Computed values

LAK ΔSCF on r2SCAN geometries gives an O atom (neighbours In at 2.02 Å (which has 4 O), In at 2.08 Å (5 O), In at 2.32 Å (6 O), In at 2.44 Å (6 O); 2.48 Å from the defect) at an O vacancy (charge +2; the missing O was bonded to 3 In; nearest metals In at 2.3 Å, In at 2.3 Å, In at 2.4 Å, Zn at 3.1 Å and In at 3.6 Å) in a-InZnO (In:Zn = 2:1) (remark: not checked against measurements; a learned potential made the glass; without the cell's charged background, about 0.2 eV higher per unit of positive charge) an O 1s chemical shift in binding energy, referenced to the average of all O sites in the defect-free film of 0.78 eV.
HSE06 ΔSCF on r2SCAN geometries gives an O atom (neighbours Zn at 1.91 Å (which has 4 O), In at 2.08 Å (6 O), In at 2.13 Å (6 O)) in a-InZnO (In:Zn = 1:5) (quenched sample no. 5, free of defects) (remark: not checked against measurements; a learned potential made the glass) an O 1s chemical shift in binding energy, referenced to the average of all O sites in the defect-free film of -0.49 eV.
r2SCAN ΔSCF predicts that an O atom (neighbours Ga at 1.98 Å (which has 4 O), In at 2.15 Å (5 O), In at 2.22 Å (5 O), In at 2.27 Å (5 O); 2.7 Å from the defect) at an O vacancy (charge 0; the missing O was bonded to 4 In; nearest metals In at 1.5 Å, In at 2.2 Å, In at 2.2 Å, In at 2.5 Å and In at 3.7 Å) in a-InGaO (In:Ga = 3:1) (remark: not checked against measurements; a learned potential made the glass) has an O 1s chemical shift in binding energy, referenced to the average of all O sites in the defect-free film of 0.47 eV.
r2SCAN ΔSCF on HSE06 geometries predicts that an O atom (bonded to 1 H at 0.97 Å and 2 Si at 1.77 to 1.80 Å; bonded to the added H; 0.9 Å into the amorphous SiO2 from the interface at the Si face (0001) of 4H-SiC) at interstitial H (charge +1; 1.4 Å into the amorphous SiO2 from the interface at the Si face (0001) of 4H-SiC) in a stack of nitrided SiO2 on the polar faces of 4H-SiC (remark: atoms' shifts narrowly missed their lab check; one small model of the interface) has a ΔE_B(O 1s) relative to the same atom in the defect-free system of 3.67 eV.
r2SCAN ΔSCF on r2SCAN+rVV10 geometries predicts that an O atom (in C12H27HfO3; bonded to C and Hf; one of 3 alike) of reacted Hf(OtBu)4 (split into C12H27HfO3 (on O) and C4H9O (on Mo)) on Mo(110) with half a monolayer of O adsorbed at three-fold hollows in a (2×1) pattern (0.55 nm⁻² coverage) (remark: not checked against measurements; other products may be lower) has a core-level O 1s binding-energy shift (relative to O bonded to C and Hf in gaseous Hf(OtBu)4, after adding the adsorbate-free surface's work function) of -0.28 eV, an initial-state part of the O 1s shift (relative to O bonded to C and Hf in gaseous Hf(OtBu)4, after adding the adsorbate-free surface's work function) of 1.13 eV and a final-state (screening) part of the O 1s shift (relative to O bonded to C and Hf in gaseous Hf(OtBu)4, after adding the adsorbate-free surface's work function) of -1.41 eV.
RPBE ΔSCF on r2SCAN+rVV10 geometries predicts that an O atom (in ClMoO2; bonded to Mo, and to 2 Co of the surface) of the adsorbed product of the step MoO2Cl2 → MoO2Cl* + Cl* on adsorbate-free Co (0001) facet (1.19 nm⁻² coverage) (remark: not checked against measurements; the product may have lower forms) has an O 1s BE shift (after adding the work function of the surface without adsorbates, reference: O attached to Mo in MoO2Cl2 vapor) of -3.03 eV.
HSE06 ΔSCF on r2SCAN geometries gives the O atom (of those within 4 Å) whose 1s level changes most at interstitial H (charge -1) in a-InZnO (In:Zn = 1:1) (remark: not checked against measurements; a learned potential made the glass; without the cell's charged background, about 0.2 eV higher per unit of positive charge; some sites may ionize in a larger cell; some sites aren't minima in HSE06; some sites include a lasting rearrangement of the glass; most sites probably have a lower form) a mean O 1s binding-energy shift of the 7 sites coordinated by 1 In and 3 Zn, referenced to the mean for O in the defect-free film of -0.09 eV.
HSE06 ΔSCF predicts that an O atom (bonded to 1 H at 0.97 Å, 1 Si at 1.73 Å and 1 Al at 1.93 Å; bonded to the added H; 0.8 Å into the amorphous Al2O3 from the interface at the Si face (0001) of 4H-SiC) at interstitial H (charge +1; 1.2 Å into the amorphous Al2O3 from the interface at the Si face (0001) of 4H-SiC) in a stack of 4H-SiC(0001) with an overlayer of Al2O3 (remark: atoms' shifts narrowly missed their lab check; one small model of the interface) has an O 1s BE shift (reference: mean peak position inside the amorphous Al2O3, defect absent) of 1.81 eV.
r2SCAN ΔSCF predicts that an O atom (bonded to 2 Hf at 2.03 to 2.17 Å and 1 Ti at 2.15 Å; bonded to the added Ti; 4.3 Å into the amorphous HfO2 from the electrode's outer plane) at Ti on Hf's site (2.1 Å into the amorphous HfO2 from the electrode's outer plane) in a stack of amorphous HfO2 between TiN(001) electrodes (remark: atoms' shifts narrowly missed their lab check; one small model of the interface; the stack has a lower, rebuilt form) has a ΔE_B(O 1s) relative to the same atom in the defect-free system of -0.54 eV.
HSE06 ΔSCF gives an O atom (bonded to 1 Si at 1.68 Å and 2 Al at 1.89 to 1.97 Å; 2.3 Å from the defect's centre; 0.6 Å into the amorphous SiO2 from the interface) at an O vacancy with added H (charge -1; 1.4 Å into the amorphous Al2O3 from the interface) in a stack of non-crystalline Al2O3 layer over a non-crystalline SiO2 underlayer (remark: atoms' shifts narrowly missed their lab check; one small model of the interface; includes a wider rearrangement of the stack) a ΔE_B(O 1s) relative to the same atom in the defect-free system of 1.40 eV.
HSE06 ΔSCF on r2SCAN+rVV10 geometries predicts that an O atom (bonded to C, and to Ga of the surface; accepting an H bond from O) of intact adsorbed acetylacetone (enol) on clean In0.5Ga0.5As(110) surface (0.69 nm⁻² coverage) (remark: not checked against measurements; the alloy is an ordered stand-in; less sure, as electrons probably drifted into a level that the hole pulls down) has an O 1s binding energy shift relative to O bonded to C in gas-phase acetylacetone of 0.20 eV.
HSE06 ΔSCF on r2SCAN geometries gives H_{i}-Hf_{Y} in C-type Y2O3 (charge 0, on the Y site with 6 O at 2.28 Å, atom: O with 1 Hf at 2.14 Å and 3 Y at 2.28 to 2.37 Å, 2.1 Å from the defect) (remark: such values missed their lab check) an O 1s core-level shift relative to the perfect crystal of 0.38 eV.
r2SCAN ΔSCF predicts that an O atom (neighbours Ga at 1.83 Å (which has 4 O), Zn at 1.96 Å (4 O), Zn at 1.99 Å (4 O), Zn at 2.44 Å (5 O)) in amorphous Ga-Zn oxide (Ga:Zn = 1:5) (defect-free, quenched sample 7) (remark: not checked against measurements; a learned potential made the glass) has an O 1s chemical shift in binding energy, referenced to the average of all O sites in the defect-free film of -0.06 eV.
r2SCAN ΔSCF predicts that an O atom (of a hydroxyl; neighbours Ga at 1.94 Å (which has 5 O), Ga at 2.03 Å (6 O), Zn at 2.10 Å (4 O); H at 0.973 Å; 0.97 Å from the defect) at interstitial H (charge +1; as a hydroxyl; nearest metals Ga at 2.5 Å, Zn at 2.6 Å, Zn at 2.7 Å, Ga at 2.8 Å and Zn at 3.0 Å) in a-GaZnO (Ga:Zn = 1:2) (remark: a learned potential made the glass; includes a lasting rearrangement of the glass; without the cell's charged background, about 0.2 eV higher per unit of positive charge) has an O 1s chemical shift in binding energy, referenced to the average of all O sites in the defect-free film of 1.73 eV.
r2SCAN ΔSCF on HSE06 geometries predicts that an O atom (bonded to 2 Si at 1.63 to 1.65 Å with an angle of 132°; 3.3 Å from the defect's centre; 1.8 Å into the amorphous SiO2 from the interface) at an O vacancy (charge 0; 0.4 Å into the Si0.5Ge0.5 from the interface) in a stack of SiO2/Si0.5Ge0.5(001) strained to Si (remark: atoms' shifts narrowly missed their lab check; one small model of the interface; the alloy is an ordered stand-in) has a ΔE_B(O 1s) relative to the same atom in the defect-free system of 0.03 eV.
r2SCAN ΔSCF on HSE06 geometries predicts that an O atom (bonded to 2 Ga at 1.81 to 1.91 Å and 1 Zn at 1.94 Å; 2.7 Å from the defect's centre; 2.3 Å into the amorphous In3GaZn2O8 from the interface) at an O vacancy with added NH (charge +3; spin moment 1 μB; 1.0 Å into the amorphous In3GaZn2O8 from the interface) in a stack of non-crystalline Al2O3 layer over a non-crystalline In3GaZn2O8 underlayer (remark: atoms' shifts narrowly missed their lab check; one small model of the interface; the mean of any spin-split line; includes a wider rearrangement of the stack; atoms move off their sites) has a ΔE_B(O 1s) relative to the same atom in the defect-free system of 0.47 eV.
HSE06 ΔSCF on r2SCAN geometries predicts that an O atom (neighbours Zn at 1.96 Å (which has 4 O), In at 2.11 Å (5 O), In at 2.23 Å (6 O), In at 2.46 Å (5 O); 2.14 Å from the defect) at an O vacancy (charge +2; the missing O was bonded to 2 In and 1 Ga; nearest metals In at 1.7 Å, Ga at 2.1 Å, In at 2.5 Å, Ga at 2.8 Å and Zn at 3.0 Å) in amorphous In-Ga-Zn oxide (In:Ga:Zn = 2:3:1) (remark: not checked against measurements; a learned potential made the glass; includes a lasting rearrangement of the glass; without the cell's charged background, about 0.2 eV higher per unit of positive charge) has an O 1s chemical shift in binding energy, referenced to the average of all O sites in the defect-free film of 0.64 eV.
r2SCAN ΔSCF gives an O atom (neighbours Ga at 1.90 Å (which has 4 O), Zn at 1.97 Å (4 O), Zn at 2.03 Å (3 O), In at 2.17 Å (5 O); 2.61 Å from the defect) at an O vacancy (charge 0; the missing O was bonded to 1 Ga and 3 Zn; nearest metals Ga at 1.6 Å, Zn at 1.7 Å, Zn at 1.8 Å, Zn at 2.7 Å and Zn at 3.0 Å) in In-Ga-Zn oxide (amorphous, 1:3:6 metal atomic ratio) (remark: not checked against measurements; a learned potential made the glass) an O 1s chemical shift in binding energy, referenced to the average of all O sites in the defect-free film of 0.80 eV.
PBEsol ΔSCF on r2SCAN+rVV10 geometries predicts that an O atom (in C9H21O3Ti; bonded to C and Ti; accepting an H bond from O; one of 3 alike) of the adsorbed product of the step O-H* + Ti(OiPr)4 → O-Ti(OiPr)3* + iPrOH on hydroxylated wurtzite ZnO(10-10), with 3.0 terminal OH, 3.0 bridging OH and 3.0 H2O per nm² of surface (0.75 nm⁻² coverage) (remark: not checked against measurements; the product may have lower forms) has a core-level O 1s binding-energy shift relative to O bonded to C and Ti in gaseous Ti(OiPr)4 of -0.59 eV.
PBEsol ΔSCF on HSE06 geometries gives an O atom (bonded to 1 H at 0.99 Å and 2 In at 2.26 to 2.30 Å; bonded to the added H; 4.5 Å into the bixbyite In2O3 from the interface) at Mg on In's site with added H (charge 0; 3.8 Å into the bixbyite In2O3 from the interface) in a stack of bixbyite-In2O3(001)/a-Al2O3 heterostructure (remark: atoms' shifts narrowly missed their lab check; one small model of the interface) a ΔE_B(O 1s) relative to the same atom in the defect-free system of 1.36 eV, an initial-state O 1s binding energy shift relative to the same atom in the defect-free structure of 0.57 eV and a core-hole screening contribution to the O 1s shift with respect to the same atom in the absence of the defect of 0.79 eV.
HSE06 ΔSCF on r2SCAN geometries gives Ge_{Zr}-Al_{Zr} in monoclinic ZrO2 [P21/c, No. 14] (charge -1, atom: O with 1 Al at 1.92 Å and 2 Zr at 2.13 to 2.17 Å, 1.9 Å from the defect) (remark: such values missed their lab check) an O 1s binding energy shift with respect to the corresponding site in the pristine bulk of -0.80 eV and an O 1s binding energy minus its site-averaged value in the defect-free lattice of -0.55 eV.
PBEsol ΔSCF on r2SCAN+rVV10 geometries predicts that a surface O atom (bonded to O and 5 La; 3.4 Å below the adsorbate-free surface's top heavy atom) beside reacted Cl2 (split into 2 × Cl (on La)) on hydroxylated h-La2O3(0001) with 10.0 OH nm⁻² (0.83 nm⁻² coverage) (remark: its lab check passed, but had no case like this; one of several forms of this termination; the surface is metastable, as it has a lower form; the substrate's O line converged slowly; other products may be lower; a little less sure, as it converged slowly) has a ΔE_B(O 1s) relative to the substrate line of 2.81 eV.
HSE06 ΔSCF on r2SCAN geometries gives N_{O}-La_{Hf} in HfZrO4 [Pc, No. 7] (polar orthorhombic phase, Hf and Zr in alternate (001) planes, charge 0, on the O site with 2 Hf at 2.12 to 2.24 Å and 2 Zr at 2.15 to 2.26 Å, atom: O with 2 Zr at 2.12 to 2.25 Å, 1 Hf at 2.16 Å and 1 La at 2.44 Å, 2.4 Å from the defect) (remark: such values missed their lab check) an O 1s binding energy shift with respect to the corresponding site in the pristine bulk of -0.39 eV and an O 1s binding energy minus its site-averaged value in the defect-free lattice of -0.14 eV.
LAK ΔSCF on r2SCAN geometries predicts that an O atom (neighbours In at 2.02 Å (which has 5 O), In at 2.13 Å (6 O), In at 2.16 Å (5 O), In at 2.51 Å (5 O); 2.73 Å from the defect) at an O vacancy holding one H (charge +1; as H on metal; the missing O was bonded to 2 In, 1 Ga and 1 Zn; nearest metals Ga at 1.8 Å, Zn at 2.1 Å, In at 2.2 Å, In at 2.5 Å and In at 3.4 Å) in In-Ga-Zn oxide (amorphous, 3:2:1 metal atomic ratio) (remark: not checked against measurements; a learned potential made the glass; without the cell's charged background, about 0.2 eV higher per unit of positive charge) has an O 1s chemical shift in binding energy, referenced to the average of all O sites in the defect-free film of 0.44 eV.
HSE06 ΔSCF gives an O atom (bonded to 1 Zn at 1.93 Å and 2 Hf at 2.00 to 2.16 Å; 3.5 Å from the defect's centre; 1.2 Å into the amorphous HfO2 from the interface) at an O vacancy (charge +2; 2.0 Å into the amorphous InGaZn4O7 from the interface) in a stack of non-crystalline HfO2 layer over a non-crystalline InGaZn4O7 underlayer (remark: atoms' shifts narrowly missed their lab check; one small model of the interface; includes a wider rearrangement of the stack; atoms move off their sites) a ΔE_B(O 1s) relative to the same atom in the defect-free system of 1.26 eV.
r2SCAN ΔSCF on r2SCAN+rVV10 geometries predicts that an O atom (in C2H6GaO3; bonded to O and Ga; accepting an H bond from O) of the adsorbed product of the step O-GaMe2* + O3 → O-GaMe(OOOMe)* (earlier: GaMe3 binds at O-H and loses Me as CH4) on α-cristobalite SiO2(101) surface with 4.9 single silanol groups per nm² (0.61 nm⁻² coverage) (remark: not checked against measurements; the product may have lower forms) has an O 1s binding energy minus that of O bonded to O in gaseous O3 of -3.98 eV, a ΔBE_initial(O 1s) vs O bonded to O in gas-phase O3 of -1.98 eV and a final-state relaxation contribution to the O 1s chemical shift referenced to O bonded to O in the free O3 molecule of -2.00 eV.
PBEsol ΔSCF on HSE06 geometries gives an O atom (bonded to 1 Al at 1.78 Å, 1 Ga at 1.88 Å and 1 In at 2.23 Å; 2.0 Å from the defect's centre; 0.5 Å into the amorphous InGa3Zn2O8 from the interface) at an O vacancy (charge 0; 0.2 Å into the amorphous InGa3Zn2O8 from the interface) in a stack of non-crystalline Al2O3 layer over a non-crystalline InGa3Zn2O8 underlayer (remark: atoms' shifts narrowly missed their lab check; one small model of the interface) a ΔE_B(O 1s) relative to the same atom in the defect-free system of -0.48 eV, an initial-state O 1s binding energy shift relative to the same atom in the defect-free structure of -0.51 eV and a core-hole screening contribution to the O 1s shift with respect to the same atom in the absence of the defect of 0.03 eV.
HSE06 ΔSCF on r2SCAN geometries gives an O atom (neighbours Ga at 1.84 Å (which has 4 O), Ga at 1.86 Å (4 O), Zn at 1.99 Å (4 O)) in a-GaZnO (Ga:Zn = 5:1) (quenched sample no. 4, free of defects) (remark: not checked against measurements; a learned potential made the glass) an O 1s chemical shift in binding energy, referenced to the average of all O sites in the defect-free film of 0.25 eV.
r2SCAN ΔSCF on r2SCAN+rVV10 geometries gives an O atom (in HO2; bonded to O, and to C of the surface) of reacted O2 (turned into HO2 (with H from the slab, on C)) on 4H-SiC(000-1), with one H on each top C atom (coverage 1.02 per nm²) (remark: not checked against measurements; other products may be lower; less sure, as electrons probably drifted into a level that the hole pulls down) an O 1s BE shift from O with 2 bonded H neighbors in H2O vapor of -3.40 eV and a final-state relaxation contribution to the O 1s chemical shift from oxygen bonded to 2 hydrogen atoms in the free H2O molecule of -4.40 eV.
r2SCAN ΔSCF on HSE06 geometries predicts that an O atom (bonded to 2 Si at 1.63 to 1.66 Å with an angle of 130°; 3.4 Å from the defect's centre; 0.8 Å into the amorphous SiO2 from the interface) at a Si dangling bond (backed by three Si) (charge 0; spin moment 1 μB; 0.8 Å into the Si0.75Ge0.25 from the interface) in a stack of SiO2/Si0.75Ge0.25(001) strained to Si (remark: atoms' shifts narrowly missed their lab check; one small model of the interface; the alloy is an ordered stand-in; the mean of any spin-split line) has a ΔE_B(O 1s) relative to the same atom in the defect-free system of -0.01 eV.
HSE06 ΔSCF on r2SCAN geometries gives an O atom (neighbours In at 2.07 Å (which has 5 O), In at 2.08 Å (5 O), In at 2.08 Å (6 O)) in a-InZnO (In:Zn = 5:1) (quenched sample no. 6, free of defects) (remark: not checked against measurements; a learned potential made the glass) an O 1s chemical shift in binding energy, referenced to the average of all O sites in the defect-free film of -0.15 eV.
r2SCAN ΔSCF gives an O atom (bonded to 2 Hf at 2.02 to 2.15 Å and 1 Zr at 2.03 Å; 3.1 Å from the defect's centre; 4.2 Å into the orthorhombic Hf0.5Zr0.5O2 from the electrode's outer plane that the polarization points away from) at Si on Zr's site (3.2 Å into the orthorhombic Hf0.5Zr0.5O2 from the electrode's outer plane that the polarization points away from) in a stack of TiN(111)/orthorhombic Hf0.5Zr0.5O2/TiN(111) stack with 5.6 additional O atoms per nm² (remark: atoms' shifts narrowly missed their lab check; one small model of the interface; the oxide has a head-to-head domain wall; the shift's zero is unsure by a few tenths of an eV) an O 1s core-level shift from the average 3–5.5 Å-from-metal line of undefected orthorhombic Hf0.5Zr0.5O2 of -0.63 eV.